When the W-Mn-Fe-Al compound WMnFeAl (space group #216) is calculated with MACE-MPA-0 (machine-learned potential) (remark: without LO-TO splitting), the maximum zone-center phonon frequency (no LO-TO splitting) is 342 cm^-1.

We ran GGA-PBEsol on IrCu4 (space group Immm) and found that its E_f is 0.11 eV/atom.

When Sc₄BAs₂ (space group #139) is calculated with DFT-LDA, the density of states N(E) averaged over approximately EF ± 0.2 eV is 0.640 states/eV per atom.

When SrMnZnP (space group P4/nmm) is calculated with GGA-PBEsol, the transverse sound velocity vt of the polycrystalline aggregate is 2.043 km s⁻¹ and the elastic Debye temperature θD is 253.7 K.

When the strontium chromium iron oxide Sr₄CrFeO₆ (space group #12) (uniaxial strain ∥ [001]: +1.6%) is calculated with GGA-PBEsol, the net spin moment is 0.09 μB per atom.

When the Ru-Ni-Cu compound Ru₅NiCu₄ (space group #156) is calculated with SevenNet-0 (machine-learned potential), the E_f is 0.20 eV/atom.

When the cobalt palladium oxide CoPdO₃ (space group #161) is calculated with TM, the theoretical band-gap energy is 0.00 eV.

We ran GGA-PBEsol on the barium praseodymium ruthenium oxide Ba₂PrRuO₆ (space group #123) (uniaxial strain ∥ [100]: +1.5%) (remark: doubtful: the run may have ended in a false, metastable or unconverged electronic or spin state) and found that its net spin moment is 0.13 μB per atom.

When the Ag-Cu compound Ag₂Cu₇ (space group #162) is calculated with SevenNet-l3i5 (machine-learned potential), the lowest ω_opt(Γ) (< 0 if imaginary) is 63.13 cm^-1.

We ran r²SCAN on the Cu-Ni-Au-In compound CuNi₂AuIn₂ (space group #65) (uniaxial strain ∥ [001]: +3%) and found that its average volume per atom is 17.3 Å³/atom.

When the lanthanum copper germanide LaCuGe (space group #187) (ε_biax = +1.5% in the (0001) plane, all other strains zero) is calculated with WC, the theoretical band-gap energy is 0.00 eV.

When ZnGeF₆ (space group #163) is calculated with AM05 (remark: doubtful), the direction-averaged hole mass mh (harmonic mean) is 4.567 m_0.

When Ta8Nb3 (space group C2/m) (at 1.5 GPa) is calculated with GGA-PBEsol, the density of states N(E) averaged over approximately EF ± 0.4 eV is 1.323 states/eV per atom.

When the Ta-Cr-Pt compound TaCrPt₆ (space group #187) is calculated with HISS, the average volume per atom is 15.2 Å³/atom.

When the cerium copper ruthenium silicide Ce₂CuRuSi₂ (space group #115) is calculated with r²SCAN, the net spin moment is 0.45 μB per atom.

When Cu₂UP₂O₁₀ (space group #12) ((010) plane strained biaxially by +3%) is calculated with PBEsol+U+D3(BJ), the net spin moment is 0.00 μB per atom.

When the yttrium chromium aluminum oxide YCr₂AlO₆ (space group #146) (R3 configuration, 12% heteroatomic pairs) is calculated with HSE (remark: not the ground state), the net spin moment is 0.60 μB per atom.

We ran HSE06+D3 on CSe₂ (space group #136) and found that its lowest ω_opt(Γ) (< 0 if imaginary) is 19.31 cm^-1.

We ran HSE06+D3(BJ) on C₈H₈Br₄ (space group #14) (remark: doubtful) and found that its average electron effective mass is 2.08 m_0.

When SiGe7 (space group P-4m2) (at 6 GPa) is calculated with rSCAN, the average electron effective mass is 0.25 m_0.

We ran r²SCAN0 on C₅H₁₀N₂O₇P₂ (space group #2) (at 4 GPa) and found that its theoretical band-gap energy is 7.20 eV.

When the hafnium selenide HfSe₃ (space group #11) is calculated with DFT-LDA, the R at 589 nm is 34.56 %, the 589 nm refractive index is 2.621, the extinction coefficient at 589 nm is 1.706, the 193 nm refractive index is 1.801 and the extinction coefficient at 193 nm is 2.149.

We ran r²SCAN+D3(BJ) on IBrCl₂ (space group #2) and found that its average volume per atom is 31.9 Å³/atom.

When the Ta-Cr compound Ta₃Cr₂ (space group #139) is calculated with SevenNet-l3i5 (machine-learned potential), the average volume per atom is 15.6 Å³/atom.